LiSrLa5Mo2Tc3O18 (P1)
functional: hybrid DFT (HSE06)
calculated band-gap energy: 1.72 eV

KTcO3 (Pm-3m)
functional: DFT (r2SCAN)
magnetic moment per atom: 0.00 μB/atom

MgSO3·5H2O (P1)
functional: r2SCAN+rVV10
E_form: -1.31 eV atom⁻¹

Y2In3N5 (P3m1)
functional: DFT (r2SCAN)
E_form: -0.81 eV atom⁻¹

AcCrGe3 (P63/mmc), (11-20) surface plane
functional: DFT (r2SCAN)
WF: 4.20 eV

SrYPd2Bi3 (P-4m2)
functional: DFT (r2SCAN)
E_form: -0.69 eV atom⁻¹

Ag2SeO2 (P213), no spin
functional: hybrid DFT (HSE06)
calculated Eg^dir: 1.54 eV
D_calc: 6.04 g/cm³

Ta2S5 (C2/m)
functional: r2SCAN+rVV10
E_form: -1.05 eV atom⁻¹

MnCo2Ga3Ge2 (R-3m)
functional: DFT (r2SCAN)
V/N: 14.7 Å3/atom

MgAl2SiO6 (P21/c)
functional: DFT (r2SCAN)
D_calc: 3.37 g/cm³
decomposition energy (negative if stable): 24 meV per atom
cohesive energy of the solid: 6.23 eV atom⁻¹

Sm3Ir3O11 (Pn-3), along: 1 0 0
functional: DFT (r2SCAN)
σ_ideal for tension along a cube edge: 24.3 GPa
tensile strain at maximum stress: 20 %

NiCoScF7 (Pna21)
functional: r2SCAN+U+rVV10
largest atom-resolved magnetic moment: 2.64 Bohr magnetons
magnetization: 0.00 T
magnetic energy difference ΔE = E_other − EFM (lowest-energy other order): -9 meV per magnetic atom

Sn2Sb2Se5 (P-3m1)
functional: optB86b-vdW
calculated band-gap energy: 0.00 eV

MnPd4 (I4/m)
functional: DFT (r2SCAN)
bulk elastic modulus: 166 GPa

Cu2ScAlO4 (Pbcn)
functional: DFT (r2SCAN)
calculated band-gap energy: 2.44 eV

Er8Mn7O24 (P-1)
functional: r2SCAN+U
D_calc: 8.17 g/cm³
decomposition energy (negative if stable): 36 meV per atom
density of states at the Fermi level: 0.06 per eV per atom

MoSiO5 (P21/c)
functional: r2SCAN+rVV10
magnetic moment per atom: 0.00 μB/atom

Na2Hf4V3N9 (C2/m)
functional: DFT (r2SCAN)
E_form: -1.45 eV atom⁻¹

Ba3Re2O9 (R-3m)
functional: hybrid DFT (HSE06)
V/N: 14.1 Å3/atom

Li3CaAgSeI4 (P3m1)
functional: DFT (r2SCAN)
E_form: -1.32 eV atom⁻¹

Mn2O(AsO4) (C2/c)
functional: r2SCAN+U
bulk elastic modulus: 108 GPa

K2Ba2SCl4 (Cm)
functional: DFT (r2SCAN)
E_form: -2.49 eV atom⁻¹

triclinic BiNbO4
functional: DFT (r2SCAN)
modulus of rigidity: 49 GPa
Young's modulus: 123 GPa

Rb4Ba6Ni5Ir5O30 (P-3m1), (01-11) surface plane
functional: DFT (r2SCAN)
remark: may be polar
surface energy: 0.69 J m⁻²

AgI (Fm-3m), (221) surface
functional: DFT (r2SCAN)
remark: perhaps lowered by a distortion
surface energy: 0.09 J m⁻²

V2Au3P3 (P-62m)
functional: r2SCAN+rVV10
remark: the magnetic order is undecided
magnetic moment per atom: 0.00 μB/atom

olivine-type BeAl2O4
functional: r2SCAN+rVV10
D_calc: 3.73 g/cm³
decomposition energy (negative if stable): -17 meV per atom
cohesive energy of the solid: 6.53 eV atom⁻¹
measured: density = 3.69 g/cm³ (chrysoberyl, X-ray density from cell)

ScMg2Si2 (P21/c)
functional: DFT (r2SCAN)
V/N: 19.8 Å3/atom

GaGeSb (Imma)
functional: r2SCAN+rVV10
bulk elastic modulus: 54 GPa

Mg2MnAl3 (Pmna)
functional: DFT (r2SCAN)
magnetic moment per atom: 0.00 μB/atom

Mg2AsN3 (Cmc21)
functional: hybrid DFT (HSE06)
V/N: 11.9 Å3/atom

Hf3BN5 (P2/m)
functional: DFT (r2SCAN)
V/N: 11.5 Å3/atom